Simulation summary

In the lab, unstrained InAs (F-43m) shows a density of 5.66 g/cm³ (given as specific gravity). In the lab, unstrained InAs (sphalerite, F-43m) shows a = 6.058 Å (298 K).
Q: What does PBE give for zinc-blende InAs (F-43m) (+0.75% uniaxial strain along [111])?
A: The cell parameter a is 6.197 Å, the ρ is 5.297 g/cm^3, the ⟨dNN⟩ is 2.681 Å, the minimum first-shell distance around As is 2.681 Å, the longest As–X distance (X = first-shell neighbor) is 2.689 Å and the average Poisson strain is -0.176 %.